Simulation summary

- Hf(NEtMe)4 adsorbed on chlorinated monoclinic HfO2(-111), with 2.3 terminal Cl and 6.9 bridging Cl per nm², coverage 0.76 per nm², intact: r2SCAN+rVV10 shortest adsorbate-surface H(ads)···Cl(surf) contact (non-bonded) 2.77 Å
- SiH2(NEt2)2 adsorbed on Si(111), with one Cl on each top Si atom, coverage 0.65 per nm², intact: r2SCAN+rVV10 (remark: the gap nearly closes, so it's sensitive to the cell and method) shortest adsorbate-surface H(ads)···Cl(surf) contact (non-bonded) 2.85 Å